Computed values

orthorhombic Ga₁₂Ni₂Mg₅ (No. 65)
functional: r2SCAN
absorption of a small sphere in water (400 to 700 nm): 8.3 μm²/μm³
absorption of a small sphere in water (700 to 1350 nm): 2.6 μm²/μm³

orthorhombic Er₅Sb₃ (No. 62)
functional: r2SCAN+rVV10
absorption of a small sphere in water (400 to 700 nm): 16 μm²/μm³
absorption of a small sphere in water (700 to 1350 nm): 7.8 μm²/μm³

MgSi (Cmcm)
functional: r2SCAN
absorption of a small sphere in water (400 to 700 nm): 7.1 μm²/μm³
absorption of a small sphere in water (700 to 1350 nm): 8.2 μm²/μm³

tetragonal AuNiLa₂C (No. 123)
functional: r2SCAN
absorption of a small sphere in water (400 to 700 nm): 27 μm²/μm³
absorption of a small sphere in water (700 to 1350 nm): 8.1 μm²/μm³

tetragonal MgY₄La (No. 123)
functional: r2SCAN
absorption of a small sphere in water (400 to 700 nm): 19 μm²/μm³
absorption of a small sphere in water (700 to 1350 nm): 5.8 μm²/μm³

CaMgPd2Ga2 (P-3m1)
functional: r2SCAN
absorption of a small sphere in water (400 to 700 nm): 33 μm²/μm³
absorption of a small sphere in water (700 to 1350 nm): 3.3 μm²/μm³

tetragonal CuNiZr₄ (No. 97)
functional: r2SCAN
absorption of a small sphere in water (400 to 700 nm): 16 μm²/μm³
absorption of a small sphere in water (700 to 1350 nm): 3.6 μm²/μm³

rhombohedral Zn₂AgMg₄ (No. 166)
functional: r2SCAN
absorption of a small sphere in water (400 to 700 nm): 11 μm²/μm³
absorption of a small sphere in water (700 to 1350 nm): 4.3 μm²/μm³

tetragonal IrRhSrSi₂ (No. 119)
functional: r2SCAN
absorption of a small sphere in water (400 to 700 nm): 18 μm²/μm³
absorption of a small sphere in water (700 to 1350 nm): 7.0 μm²/μm³

hexagonal Al₂Ni₃Ba (No. 191)
functional: r2SCAN
absorption of a small sphere in water (400 to 700 nm): 24 μm²/μm³
absorption of a small sphere in water (700 to 1350 nm): 4.2 μm²/μm³

orthorhombic PdTaTe₅ (No. 63)
functional: r2SCAN+rVV10
absorption of a small sphere in water (400 to 700 nm): 18 μm²/μm³
absorption of a small sphere in water (700 to 1350 nm): 5.6 μm²/μm³

tetragonal Zn₄Cu₄Ir (No. 139)
functional: r2SCAN
absorption of a small sphere in water (400 to 700 nm): 18 μm²/μm³
absorption of a small sphere in water (700 to 1350 nm): 4.5 μm²/μm³

Pt2TeS6 (P-31m)
functional: r2SCAN+rVV10
absorption of a small sphere in water (400 to 700 nm): 6.5 μm²/μm³
absorption of a small sphere in water (700 to 1350 nm): 2.5 μm²/μm³

monoclinic RhMg₁₁Ca (No. 12)
functional: r2SCAN
absorption of a small sphere in water (400 to 700 nm): 15 μm²/μm³
absorption of a small sphere in water (700 to 1350 nm): 3.1 μm²/μm³

tetragonal Al₃Ga₄AgSr₂ (No. 115)
functional: r2SCAN
absorption of a small sphere in water (400 to 700 nm): 12 μm²/μm³
absorption of a small sphere in water (700 to 1350 nm): 5.9 μm²/μm³

tetragonal Zn₅AgPd₂Mg₂ (No. 127)
functional: r2SCAN
absorption of a small sphere in water (400 to 700 nm): 19 μm²/μm³
absorption of a small sphere in water (700 to 1350 nm): 2.1 μm²/μm³

orthorhombic NiY₂Ge₄ (No. 38)
functional: r2SCAN
absorption of a small sphere in water (400 to 700 nm): 14 μm²/μm³
absorption of a small sphere in water (700 to 1350 nm): 6.3 μm²/μm³

orthorhombic InPt₂Sc (No. 63)
functional: r2SCAN
absorption of a small sphere in water (400 to 700 nm): 20 μm²/μm³
absorption of a small sphere in water (700 to 1350 nm): 5.0 μm²/μm³

orthorhombic ZnIrNiCa₂ (No. 44)
functional: r2SCAN
absorption of a small sphere in water (400 to 700 nm): 17 μm²/μm³
absorption of a small sphere in water (700 to 1350 nm): 6.3 μm²/μm³

triclinic IrRh₅Ta₄ (No. 2)
functional: r2SCAN
absorption of a small sphere in water (400 to 700 nm): 9.3 μm²/μm³
absorption of a small sphere in water (700 to 1350 nm): 3.8 μm²/μm³

monoclinic Sc₆Si₂SbSe₃ (No. 12)
functional: r2SCAN
absorption of a small sphere in water (400 to 700 nm): 16 μm²/μm³
absorption of a small sphere in water (700 to 1350 nm): 5.3 μm²/μm³

tetragonal Ca₄Sr₂As₃F₂ (No. 139)
functional: r2SCAN
absorption of a small sphere in water (400 to 700 nm): 5.3 μm²/μm³
absorption of a small sphere in water (700 to 1350 nm): 6.4 μm²/μm³

tetragonal Tl₂Mg₆Ba (No. 123)
functional: r2SCAN
absorption of a small sphere in water (400 to 700 nm): 13 μm²/μm³
absorption of a small sphere in water (700 to 1350 nm): 3.7 μm²/μm³

tetragonal Al₂Rh₃Zr (No. 123)
functional: r2SCAN
absorption of a small sphere in water (400 to 700 nm): 16 μm²/μm³
absorption of a small sphere in water (700 to 1350 nm): 5.8 μm²/μm³